According to r2SCAN on HSE06 geometries, interstitial O complexed with interstitial O in alpha-alumina (charge +1, spin 1/2, about C1 symmetry, nucleus: Al with 6 O at 1.77 to 2.16 Å, 2.85 Å from the atom with the most spin) has a quadrupole coupling eQVzz/h of ²⁷Al of -10.1 MHz and a net spin on the atom (in its Voronoi cell) of 0.002 electrons.